DFT results

DFT-r2SCAN run on tetragonal Mg4MnSTe4(100) slab (I-4), 4.9-Å-thick slab (remark: doubtful: it includes the strain energy of another functional's geometry) finished: surface energy σ = 0.56 J/m^2
MACE-MPA-0 (machine-learned potential) run on tetragonal Nb2Co2GaAs (I-42d) finished: elastic stiffness constant C44 = 65.96 GPa, maximum zone-centre vibrational frequency of the computational cell = 224.3 cm-1, Voigt-Reuss-Hill Poisson ratio ν_VRH = 0.327, longitudinal wave velocity of the polycrystalline aggregate = 5.800 km/s, transverse acoustic velocity vT in polycrystalline form = 2.943 km/s, Debye characteristic temperature from elastic data = 391.5 K
SG4 run on SrNiCuSi (P-6m2), Au substituting for Cu, 1 in 8 finished: density of electronic states g(E) within roughly 0.4 eV on either side of the Fermi level = 0.501 states/eV per atom
DFT-r2SCAN run on tetragonal scheelite BiVO4 (I41/a), W substituting for V, 1 in 4 finished: total spin moment ms of the cell = 1 μ_B, maximum local spin moment = 0.368 μ_B
DFT-r2SCAN run on rhombohedral InGaAl2P4 (R3m), neutral Ga monovacancy, 32-atom supercell, referenced to the pure elements finished: formation enthalpy = 4.58 eV
DFT-PBEsol run on D03-ordered Fe3Al, Pt at the Fe position (next to 4 Al and 4 Fe), 16.7% Pt-doped finished: density of electronic states g(E) within roughly 0.4 eV on either side of the Fermi level = 0.731 states/eV per atom, spin polarisation of the electronic states near the Fermi level = -25.65 %, total spin moment ms of the cell = 10.39 μ_B, maximum local spin moment = 2.528 μ_B
DD-PBE0 run on layered LiNbO2 finished: calculated largest energy gap near the Fermi level = 2.275 eV, calculated HOMO-LUMO gap = 2.275 eV
optB86b-vdW run on orthorhombic NbNi2(110) slab (Cmcm), 7.7-Å-thick slab (remark: doubtful: it includes the strain energy of another functional's geometry) finished: surface energy σ = 2.53 J/m^2
WC run on Ga3AlP3As (Pmm2) finished: calculated Eg = 1.42 eV
DFT-HSE06 run on tetragonal CoPd3(100) slab (I4/mmm), 3.8-Å-thick slab finished: net magnetic moment μ = 0.76 μB/atom
DFT-PBEsol run on tetragonal Ce2Pd2Cd(100) slab (P4/mbm), 7.7-Å-thick slab finished: density of electronic states g(E) within roughly 0.2 eV on either side of the Fermi level = 3.110 states/eV per atom, spin polarisation of the electronic states near the Fermi level = 63.34 %, maximum local spin moment = 0.969 μ_B
BEEF-vdW run on monoclinic Ti2CoIn(100) slab (C2/m), 12.3-Å-thick slab finished: work function Φ = 3.17 eV
DFT-r2SCAN run on Sc2FePt, (110) thin film, ~11 Å thick, outermost Fe replaced by Co finished: density of electronic states g(E) within roughly 0.2 eV on either side of the Fermi level = 0.616 states/eV per atom
r2SCAN+rVV10 run on hexagonal PbO (P6_3mc), two-dimensional structure, 4-layer-thick film (remark: doubtful) finished: electron affinity = 2.42 eV
DFT-PBEsol run on orthorhombic Ag5Cu3 (Pmm2), Au at the Cu position (site 2 of 2), substituted fraction x = 1/12 finished: density of electronic states g(E) within roughly 0.4 eV on either side of the Fermi level = 0.276 states/eV per atom
DFT-r2SCAN run on trigonal Ba6Pt2Au(10-10) slab (P-31m), 13.7-Å-thick slab finished: calculated Eg = 0.00 eV
HISS run on monoclinic MgY2HfO6(010) slab (P2_1/c), 11.3-Å-thick slab finished: calculated Eg = 5.38 eV
r2SCAN+rVV10 run on triclinic Hf3Nb4C2N5 (P1), Se at the N position (site 3 of 5), substituted fraction x = 1/10 finished: ΔE_sub = 4.51 eV
PBE0-1/3 run on rocksalt PbSe (Fm-3m), Ni at the Pb position, substituted fraction x = 1/16 finished: calculated largest energy gap near the Fermi level = 1.737 eV, calculated HOMO-LUMO gap = 1.737 eV, total spin moment ms of the cell = 2 μ_B, maximum local spin moment = 1.675 μ_B; vs experiment: undoped PbSe (Fm-3m): band gap 0.28 eV (300 K, direct)
PET-OMAD-S (machine-learned potential) run on cubic Ir7Pt (Fm-3m), neutral Ir monovacancy (next to 10 Ir and 2 Pt), iridium-rich, 32 atoms/cell finished: formation enthalpy = 1.45 eV
DFT-PBEsol run on monoclinic Ti5MnIr6 (P2/m) (remark: not the ground state) finished: incompressibility = 238 GPa
mBJ run on orthorhombic Si2CN4 (Aea2), Ir at the Si position, substituted fraction x = 1/8 finished: total spin moment ms of the cell = 1 μ_B, maximum local spin moment = 0.555 μ_B
r2SCAN0 run on monoclinic BaSiSe3 (C2/m), As at the Se position (3-fold site), 8.33% As-doped (remark: doubtful) finished: calculated largest energy gap near the Fermi level = 2.325 eV
DFT-PBEsol run on TiMoCo6Al4 (I4/mmm) finished: density of electronic states g(E) within roughly 0.4 eV on either side of the Fermi level = 0.677 states/eV per atom, alloy formation enthalpy from the P4/mmm parent compounds MoCo3Al2 and TiCo3Al2 = 32.16 meV per atom